Q: What does HSE06 hybrid DFT give for the (N_O–Zn_Al) defect complex in α-aluminum(III) oxide [R-3c, No. 167] (charge +1, spin 1/2, about C1 symmetry, nucleus: Al with 5 O at 1.85 to 1.96 Å and 1 N at 1.94 Å, 1.94 Å from the atom with the most spin) (remark: this charge is never the stable one; the isotropic part lacks core polarization)?
A: The a_iso(²⁷Al) is -15.6 MHz and the axial part b of the aluminum-27 hyperfine interaction (A∥ = A_iso + 2b) is 1.96 MHz.

Task: estimate the r2SCAN on HSE06 geometries result for the (Hf_Al–Ti_Al) defect complex in w-aluminium nitride (charge -1, spin 3/2, about C1 symmetry, nucleus: Al with 4 N at 1.82 to 1.91 Å, 3.12 Å from the atom with the most spin) (remark: the ground state is unsure; the isotropic part lacks core polarization).
Answer: a_iso(²⁷Al) 13.4 MHz and axial part b of the aluminum-27 hyperfine interaction (A∥ = A_iso + 2b) 0.76 MHz